| formula | case | method | remark | thermochemical threshold at 0 K [eV] |
|---|---|---|---|---|
| Sb⁺ production in the gas phase through e⁻ + SbO → Sb⁺ + O + 2e⁻ | - | PBE0-D3(BJ)//ωB97X-D3(BJ) | not checked against measurements; an atom's spin-orbit lowering may be too small | 12.75 |
| the gas-phase dissociative ionization e⁻ + Mo(CO)5(OH2) → Mo(CO)5 + H2O⁺ + 2 e⁻ | - | ωB97M-V//ωB97X-D3(BJ) | not checked against measurements | 13.23 |
| F⁻ + WFCl<sub>2</sub>⁺ ion-pair channel of gas-phase WF<sub>2</sub>Cl<sub>2</sub> under electron impact | - | PBE0-D3(BJ)//ωB97X-D3(BJ) | not checked against measurements; a ground state's spin is unsure | 9.98 |
| gas-phase ion-pair formation e⁻ + MeC≡CMe → CH3CCCH2⁺ + H⁻ + e⁻ | parent molecule: 2-butyne | CCSD(T)//ωB97X-D3(BJ) | not checked against measurements | 11.05 |
| gas-phase dissociative electron attachment e⁻ + LaCl3(NCMe) → LaCl2(NCMe)⁻ + Cl | NCMe: acetonitrile | B2GP-PLYP-D3(BJ)//ωB97X-D3(BJ) | not checked against measurements | 3.29 |
| gas-phase ion-pair formation e⁻ + Rh(C5Me5)(C2H4) → Rh(C2H4)⁺ + C5Me5⁻ + e⁻ | - | B2GP-PLYP-D3(BJ)//ωB97X-D3(BJ) | not checked against measurements | 9.56 |
| the gas-phase ion-pair formation e⁻ + TaCl4(dmp) → TaCl4⁻ + dmp⁺ (rearranged) + e⁻ | dmp: 3-dimethylaminopropyl | ωB97M-V//ωB97X-D3(BJ) | not checked against measurements; a ground state's spin is unsure | 6.22 |
| H⁻ + HfH<sub>3</sub>⁺ ion-pair channel of gas-phase HfH<sub>4</sub> under electron impact | - | ωB97M-V//ωB97X-D3(BJ) | not checked against measurements | 9.93 |
| reaction HNCO(g) + e⁻ → CO(g) + NH⁺(g) + 2e⁻ | parent molecule: isocyanic acid | CCSD(T)//ωB97X-D3(BJ) | a ground state's spin is unsure; spin-contaminated | 17.11 |
| gas-phase dissociative ionization e⁻ + SiCl2(py) → SiCl2⁺ + pyridine + 2 e⁻ | py: pyridine | ωB97M-V//ωB97X-D3(BJ) | not checked against measurements | 10.62 |
| the gas-phase ion-pair formation e⁻ + HiPr-fmd → iPr-fmd⁺ (rearranged) + H⁻ + e⁻ | parent molecule: N,N'-diisopropylformamidine | PBE0-D3(BJ)//ωB97X-D3(BJ) | not checked against measurements | 9.06 |
| Si⁺ production in the gas phase through e⁻ + SiH → Si⁺ + H + 2e⁻ | - | PBE0-D3(BJ)//ωB97X-D3(BJ) | not checked against measurements | 11.17 |
| O⁻ + AlBr⁺ ion-pair channel of gas-phase AlOBr under electron impact | - | r2SCAN-D4//ωB97X-D3(BJ) | not checked against measurements | 11.89 |
| dissociative electron attachment to gas-phase CH<sub>3</sub>CF<sub>2</sub> forming CH<sub>3</sub>⁻ and CF<sub>2</sub> | parent molecule: 1,1-difluoroethyl radical | ωB97M-V//ωB97X-D3(BJ) | not checked against measurements | 2.44 |
| Br⁺ fragment ion production via e⁻ + HfBr<sub>3</sub> → HfBr<sub>2</sub> + Br⁺ + 2e⁻ in the gas phase | - | ωB97M-V//ωB97X-D3(BJ) | not checked against measurements; spin-contaminated | 15.99 |
| gas-phase dissociative ionization e⁻ + SiPhCl3 → SiPhCl2⁺ + Cl + 2 e⁻ | - | r2SCAN-D4//ωB97X-D3(BJ) | not checked against measurements | 11.47 |
| reaction InCl<sub>3</sub>(OH<sub>2</sub>)(g) + e⁻ → InCl<sub>3</sub>⁻(g) + H<sub>2</sub>O(g) | - | CCSD(T)//ωB97X-D3(BJ) | not checked against measurements | -1.61 |
| gas-phase dissociative electron attachment e⁻ + Si(NMe2)3(OiPr) → Si(NMe2)3 + OiPr⁻ | - | ωB97M-V//ωB97X-D3(BJ) | not checked against measurements | 3.63 |
| the gas-phase ion-pair formation e⁻ + CF3Br → CF3⁺ + Br⁻ + e⁻ | - | r2SCAN-D4//ωB97X-D3(BJ) | not checked against measurements | 8.70 |
| e + ZrCl<sub>3</sub>(NC<sub>4</sub>H<sub>8</sub>) → Cl + ZrCl<sub>2</sub>(NC<sub>4</sub>H<sub>8</sub>)+ + 2e (dissociative ionization, gas phase) | ligand: pyrrolidino | B2GP-PLYP-D3(BJ)//ωB97X-D3(BJ) | not checked against measurements | 11.67 |
| gas-phase dissociative electron attachment e⁻ + AlCl2(NMe2) → AlCl(NMe2)⁻ + Cl | - | CCSD(T)//ωB97X-D3(BJ) | not checked against measurements | 3.33 |
| the gas-phase ion-pair formation e⁻ + MoOF → MoO⁺ + F⁻ + e⁻ | - | B2GP-PLYP-D3(BJ)//ωB97X-D3(BJ) | not checked against measurements; a ground state's spin is unsure | 10.08 |
| the gas-phase ion-pair formation e⁻ + SiMe2(NMe2)2 → SiMe2(NMe2)⁺ + NMe2⁻ + e⁻ | - | B2GP-PLYP-D3(BJ)//ωB97X-D3(BJ) | not checked against measurements | 8.98 |
| gas-phase ion-pair formation e⁻ + Se(OH)(OiPr) → Se(OiPr)⁺ + OH⁻ + e⁻ | - | ωB97M-V//ωB97X-D3(BJ) | not checked against measurements | 9.51 |
| gas-phase ion-pair formation e⁻ + Zr(OMe)4(CO) → Zr(OMe)3(CO)⁺ + OCH3⁻ + e⁻ | - | PBE0-D3(BJ)//ωB97X-D3(BJ) | not checked against measurements | 8.28 |
| gas-phase ion-pair formation e⁻ + Se(vinyl)Cl → SeCl⁻ + C2H3⁺ + e⁻ | - | ωB97M-V//ωB97X-D3(BJ) | not checked against measurements | 9.06 |
| the gas-phase dissociative electron attachment e⁻ + Hf(OMe)3 → Hf(OMe)2⁻ + OCH3 | - | r2SCAN-D4//ωB97X-D3(BJ) | not checked against measurements | 4.69 |
| gas-phase dissociative electron attachment e⁻ + CH2=CMeCOOMe → CH3C(CH2)CO2⁻ + CH3 | parent molecule: methyl methacrylate | B2GP-PLYP-D3(BJ)//ωB97X-D3(BJ) | not checked against measurements | 0.27 |
| Cl⁺ fragment ion production via e⁻ + HfCl<sub>3</sub>(OH) → HfCl<sub>2</sub>(OH) + Cl⁺ + 2e⁻ in the gas phase | - | PBE0-D3(BJ)//ωB97X-D3(BJ) | not checked against measurements | 18.19 |
| the gas-phase dissociative electron attachment e⁻ + GaMe2(dmp) → GaMe(dmp) + CH3⁻ | dmp: 3-dimethylaminopropyl | B2GP-PLYP-D3(BJ)//ωB97X-D3(BJ) | not checked against measurements | 3.34 |
| gas-phase dissociative ionization e⁻ + MeCpH → MeCp⁺ + H + 2 e⁻ | parent molecule: 1-methylcyclopentadiene | ωB97M-V//ωB97X-D3(BJ) | a ground state's spin is unsure | 11.38 |
| O⁺ fragment ion production via e⁻ + PbOF<sub>2</sub> → PbF<sub>2</sub> + O⁺ + 2e⁻ in the gas phase | - | r2SCAN-D4//ωB97X-D3(BJ) | not checked against measurements | 14.40 |